First-principles data

With DFT (r2SCAN), we obtain for YCo2Si (Pnma) a calculated band gap of 0.00 eV. With DFT (r2SCAN), we obtain for alpha-quartz BeF2 (P3121) a bulk modulus of 24 GPa. In the lab, BeF2 (amorphous) shows a bulk modulus of 19 GPa (adiabatic). With DFT (r2SCAN), we obtain for brenkite (Ca2(CO3)F2) a density of 3.17 g/cm³, an energy above competing phases of 10 meV/atom and a cohesive energy of 5.86 eV/atom. In the lab, it shows a density of 3.126 g/cm³ (brenkite, X-ray cell). With DFT (r2SCAN), we obtain for Ca2Al3Si(01-15) surface (R-3m) a surface energy of 0.94 J/m2. With hybrid DFT (HSE06), we obtain for CuScSe2 (Pnma) a calculated band gap of 1.74 eV. Calculations on Bi5Ir2O12 (C2/m) with DFT (r2SCAN) (remark: with spin-orbit coupling) yield an energy above competing phases of 55 meV/atom. With DFT-PBEsol, we obtain for Ti3NbAl2(10-12) surface (P-3m1) a surface energy of 2.15 J/m2. With r2SCAN+U, we obtain for Gd2Mo3O12 (Pba2) a shear modulus of 29 GPa and a Young's modulus of 71 GPa. With r2SCAN+D4, we obtain for the (101) surface of C6N4 (P21/c) a surface energy of 0.13 J/m2. Calculations on ScInTe3 (Cmc2_1) with hybrid DFT (HSE06) yield a calculated band gap of 1.16 eV. Calculations on half-Heusler LiMgAs with hybrid DFT (HSE06) yield a calculated least direct gap of 2.26 eV. With DFT (r2SCAN), we obtain for AgPF6(320) surface (Fm-3m) (remark: perhaps lowered by a distortion) a surface energy of 0.16 J/m2.